the reaction Ru(acac)2(CO)2* → Ru(acac)2(CO)* + CO* on Ru(10-15) precovered with 1.2 acac per nm² (1.69 nm² cell, acac: acetylacetonate) was studied in RPBE//rev-vdW-DF2 (remark: the reactant is unbound in this method, so this means little), where its activation barrier from the adsorbed reactant equals 0.00 eV. Within TASK on r²SCAN geometries, rhombohedral InGaZnO₄ (R3m) with Ta substituting for 11.1% of the Ga (1.4×10²¹ dopants per cm³) (crystal with separate Ga and Zn layers, neutral dopants in a periodic supercell, undoped r2SCAN lattice parameters, Cs site symmetry, without SOC) (remark: not checked against measurements; another form is close in energy, and other methods may prefer it) is found to have a shift of the valence band edge on doping (aligned at the host's cores) of -0.119 eV, a spectral weight kept by the valence band edge of 92 %, a share of the valence band edge on Ta of 0.2 %, a shift of the conduction band edge on doping (aligned at the host's cores) of -0.096 eV, a spectral weight kept by the conduction band edge of 98 % and a share of the conduction band edge on Ta of 1.2 %.